Calculated properties

At the DFT (PBE) level, Zn4SSe2Te (space group I-4) shows a ΔHf of -0.65 eV/atom. According to optB88-vdW, trigonal NbWSe₂Te₂ (space group P3m1) has a ΔHf of -0.41 eV/atom. At the r2SCAN meta-GGA level, orthorhombic NbBi₂O₆ (space group Pbca) shows a ΔHf of -1.80 eV/atom. At the r2SCAN meta-GGA level, tetragonal K₂LiBiCl₆ (space group P4/mmm) (remark: doubtful: it includes the strain energy of another functional's geometry) shows a ΔHf of -1.70 eV/atom. According to revPBE, hexagonal Hf₆BSnSi (space group P-6) has a ΔHf of -0.47 eV/atom. According to TPSS, orthorhombic KBiHf₂O₆ (space group Amm2) (remark: doubtful: it includes the strain energy of another functional's geometry) has a ΔHf of -2.75 eV/atom. According to DFT (PBEsol), ScGaAl2N4 (space group P3m1) has a ΔHf of -1.28 eV/atom. According to DFT (PBE), rhombohedral Na₅AuSb₂ (space group R-3m) has a ΔHf of -0.45 eV/atom. According to DFT (PBE), CuZnInSb2 (space group Pmmm) has a ΔHf of 0.18 eV/atom. At the PBEsol+D3(BJ) level, monoclinic BiSb₃SeTe₅ (space group Cm) (remark: doubtful: it includes the strain energy of another functional's geometry) shows a ΔHf of -0.13 eV/atom. At the DFT (PBE) level, trigonal ordered ZnS₀.₅Se₀.₂₅Te₀.₂₅ (space group P3m1) (P3m1 ordering, 10% unlike pairs) shows a ΔHf of -0.65 eV/atom. At the DFT (PBE) level, Sn5Zn3S7Se (space group P3m1) shows a ΔHf of -0.44 eV/atom.